Computed values

crystal  case  theory  shortest I–Si bond length between adsorbate and surface [Å]  shortest I–Mo bond length between adsorbate and surface [Å]
atomic I on Si-terminated Mo3Si(110) with 5.9 I per nm² preadsorbed  1.35 nm² cell  rev-vdW-DF2  2.56  2.85